Calculated properties

With SevenNet-l3i5+D3(BJ) (machine-learned potential), we obtain for AlInO2Cl2 (Pmm2) a V/N of 17.4 Å^3/atom.

With DFT-PBEsol, we obtain for triclinic AlBi4In4Sb (No. 1) a V/N of 36.0 Å^3/atom.

Calculations on orthorhombic ordered Hf0.5Ti0.5S2 (No. 74) with DFT-r2SCAN yield a V/N of 21.4 Å^3/atom.

Calculations on TaAu (P4/nmm) (-1.2% uniaxial strain along [100]) with DFT-PBEsol yield a V/N of 17.1 Å^3/atom.